Simulation summary

1. ScMg3Zn8 (R3m): r2SCAN meta-GGA bulk resistivity times mean free path along the axis where the product is largest 18.4 ×10⁻¹⁶ Ω m²
2. Sr2Pd12Cu5 (R-3m): r2SCAN meta-GGA bulk resistivity times mean free path along the axis where the product is largest 22.4 ×10⁻¹⁶ Ω m²
3. SnCu2Ba (P63/mmc, hexagonal): r2SCAN meta-GGA bulk resistivity times mean free path along the axis where the product is largest 36.1 ×10⁻¹⁶ Ω m²
4. Zn3Au4Sc (P4/mmm, tetragonal): r2SCAN meta-GGA bulk resistivity times mean free path along the axis where the product is largest 11.0 ×10⁻¹⁶ Ω m²
5. Zn2Cu3Pd4 (P-3m1, trigonal): r2SCAN meta-GGA bulk resistivity times mean free path along the axis where the product is largest 11.0 ×10⁻¹⁶ Ω m²
6. 3R-Nb2CS2: r2SCAN+rVV10 bulk resistivity times mean free path along the axis where the product is largest 79.8 ×10⁻¹⁶ Ω m²
7. Mg6YLa5 (Cmmm, orthorhombic): r2SCAN meta-GGA bulk resistivity times mean free path along the axis where the product is largest 27.2 ×10⁻¹⁶ Ω m², spin polarisation of the current -5 %
8. HfBiSe (C2/m, monoclinic): r2SCAN+rVV10 bulk resistivity times mean free path along the axis where the product is largest 82.6 ×10⁻¹⁶ Ω m²
9. Ba2Pt2Ga (C2/c): r2SCAN meta-GGA bulk resistivity times mean free path along the axis where the product is largest 93.2 ×10⁻¹⁶ Ω m²
10. Bi3Zr5P (P63/mcm, hexagonal): r2SCAN meta-GGA bulk resistivity times mean free path along the axis where the product is largest 30.9 ×10⁻¹⁶ Ω m²
11. AlTi4GeC2 (P-6m2, hexagonal): r2SCAN meta-GGA bulk resistivity times mean free path along the axis where the product is largest 25.0 ×10⁻¹⁶ Ω m²
12. ZnCu3F7 (R3m, rhombohedral): r2SCAN+U bulk resistivity times mean free path along the axis where the product is largest 314 ×10⁻¹⁶ Ω m², spin polarisation of the current -100 %
13. MnFeIr4Ga2 (P4/mmm): r2SCAN meta-GGA bulk resistivity times mean free path along the axis where the product is largest 26.8 ×10⁻¹⁶ Ω m², spin polarisation of the current 91 %
14. Ta2Rh2Au (P4/mbm): r2SCAN meta-GGA bulk resistivity times mean free path along the axis where the product is largest 15.4 ×10⁻¹⁶ Ω m²
15. Ti3Rh4In (Pmma): r2SCAN meta-GGA bulk resistivity times mean free path along the axis where the product is largest 35.2 ×10⁻¹⁶ Ω m²
16. V2FeB2 (Immm): r2SCAN meta-GGA bulk resistivity times mean free path along the axis where the product is largest 13.1 ×10⁻¹⁶ Ω m², spin polarisation of the current 7 %